Simulation summary

Compound, Symmetry, Case, Functional, Remark, Result
monoclinic C6H14O5, #5, at 4.5 GPa, DD-r²SCANH, -, theoretical smallest direct gap 10.03 eV
rhombohedral KNaSr2Cl6, #146, -, r2SCAN, doubtful, hole mass (harmonic mean over directions) 1.775 m_e
Cd2ZnTe3, Immm, -, r2SCAN, -, formation energy -0.3 eV/atom
orthorhombic ScHTeSe, #36, -, LDA, doubtful: it includes the strain energy of another functional's geometry, formation energy -0.9 eV/atom
trigonal Mn2Co3Ge, #164, -, MACE-MPA-0 (machine-learned potential), -, bulk modulus 188 GPa
tetragonal MnZn, #123, -, RPA@PBEsol, doubtful: it includes the strain energy of another functional's geometry, formation energy 0.0 eV/atom
tetragonal TaPd, #129, -, PBEsol+DMFT, -, largest lasting moment of a d shell in the paramagnet 0.020 μB; largest instantaneous moment of a d shell 0.821 μB; mass enhancement of the quasiparticles 1.008
Ga2Al3As5, Cm, -, r2SCAN, -, volume 23 Å³/atom